Computed values

When the (010) face of Bi3SbS3Te3 (space group Cm) (t_film = 4.2 Å) is calculated with HSE06@PBE, the electron affinity is 3.19 eV.

We ran DFT (PBEsol) on the (11-20) face of SnSiGe2 (space group R3m) (slab thickness 8.2 Å, H-passivated) and found that its electron affinity is 3.52 eV.